Compound; Symmetry; System; Theory; Remark; Result
TiAl₃N₄; #221; using the Al₃InN₄ cell parameters; DFT-r2SCAN; -; "electronic density of states near the Fermi level (within about 0.2 eV) 0.202 states/eV per atom; near-E_F spin polarization 16.92 %; maximum local spin moment 0.289 Bohr magnetons"
Mg₃Pd₄Ga₂; #164; -; DFT-PBEsol; -; volume 15.3 A^3/atom
Nb₂Hf₂C₃; #160; -; DFT-r2SCAN; -; "crystal density 10.34 g/cc; mean distance to the closest neighbouring atom 2.221 Å; lattice parameter a 3.230 Å; c lattice constant 30.86 Å; average distance from the Nb site to the atoms in its nearest-neighbour shell 2.234 Å"
Mg2La2Sb2As; I4/mmm; -; MACE-MPA-0 (machine-learned potential); -; heat of formation -0.81 eV per atom
AgCu₂GaS₄; #31; -; DFT-PBEsol; -; electronic density of states near the Fermi level (within about 0.4 eV) 0.633 states/eV per atom
Nb₂Co₄Pt₃; #164; -; SevenNet-l3i5 (machine-learned potential); -; lowest zone-center optical phonon frequency (negative if imaginary) 27.54 cm-1
In₄P₃As; #160; -; DFT-r2SCAN; -; "crystal density 4.927 g/cc; mean distance to the closest neighbouring atom 2.567 Å; lattice parameter a 4.212 Å; c lattice constant 41.28 Å; mean bond length between the In site and its 4 nearest neighbours 2.580 Å"
Cu4CdHgI8; Amm2; -; SCAN+rVV10; -; computed direct band gap 0.965 eV
AlMoIrRh; #47; -; OFR2; -; volume 14.3 A^3/atom
Si₁₃C; #119; using the Ge₁₃C cell parameters; DFT (LDA); doubtful: the gap is so narrow that the bands may be crossed or inverted; computed E_gap 0.08 eV
Pu₃Si₂; #127; -; DFT-HSE06; -; magnetic moment per atom 3.53 Bohr magnetons per atom
Ti₅VC₂; #6; -; DFT-r2SCAN; -; computed E_gap 0.00 eV
LiZrNiIn; P4/nmm; -; MACE-MPA-0 (machine-learned potential); -; relative energy vs. F4̄3m ordering 166.8 meV per atom
SrCaAs₄; #12; -; PET-MAD-S 1.6 (machine-learned potential); -; heat of formation -0.75 eV per atom
Ge₈Bi₂AsP₃; #6; using the Sn₈Bi₂AsP₃ cell parameters; DFT-HSE06; -; electronic density of states near the Fermi level (within about 0.4 eV) 0.287 states/eV per atom
SiC₂N₄; #224; biaxial ε_∥ = +2.4%, (111) plane; GW (G0W0@HSE06); -; "photon energy at which the absorption coefficient reaches 10 μm⁻¹ 7.895 eV; spectral reflectance at 589 nm 4.327 %; n(589 nm) 1.525; extinction coefficient κ (λ = 589 nm) 0.000; n(193 nm) 1.764; extinction coefficient κ (λ = 193 nm) 0.000"
Ta₃Co₃Al₂; #155; -; MACE-MPA-0 (machine-learned potential); -; heat of formation -0.16 eV per atom
Ta₂VWN₄; #156; biaxial ε_∥ = -3.6%, (0001) plane; MVS; -; electronic density of states near the Fermi level (within about 0.2 eV) 0.214 states/eV per atom
H4Hg2N2BrCl; Pmm2; +2.4% biaxial strain in the (001) plane, other dimensions held; DFT-HSE06; -; electron effective mass 0.48 mₑ
MnCo₄Al₂Ga; #47; -; DFT-r2SCAN; doubtful; "electronic density of states near the Fermi level (within about 0.2 eV) 0.334 states/eV per atom; near-E_F spin polarization 46.15 %; maximum local spin moment 3.306 Bohr magnetons"
PtNiGeSi; #99; -; TM; -; volume 13.5 A^3/atom
K₄Ta₃NbO₁₂; #229; biaxial ε_∥ = -2%, (111) plane; DFT-PBEsol; -; volume 12.4 A^3/atom
Bi₃SbSeTe₅; #6; biaxial ε_∥ = +1%, (001) plane; mTASK; -; computed E_gap 0.76 eV
AgAlGeS4; C2; -; DFT-PBEsol; -; m_h* (harmonic average over directions) 2.118 mₑ